GAM predicts that a neutral vacant Y site (Va(Y)) in Y3Ag3SnSe8 (space group R-3m) (relative to the pure elements, supercell of 30 atoms) (remark: doubtful: it includes the strain energy of another functional's geometry) has a formation energy of 5.0 eV.

r2SCAN meta-GGA predicts that a neutral Eu vacancy in EuBi2O4Cl (space group P4/mmm) (32-atom cell, from the pure elements) (remark: doubtful: it includes the strain energy of another functional's geometry) has a formation energy of 13.2 eV.

PET-OMat-S (machine-learned potential) gives a neutral vacant As site (Va(As)) in SrCr2As2 (space group I4/mmm) (relative to the pure elements, supercell of 25 atoms) (remark: not the ground state) a formation energy of 3.0 eV.

AM05 predicts that neutral antisite Ge on the C sublattice (Ge(C)) (site 2 of 4) in SiGe3C4 (space group Cm) (relative to the pure elements, supercell of 32 atoms) (remark: doubtful: it includes the strain energy of another functional's geometry) has a formation energy of 3.6 eV.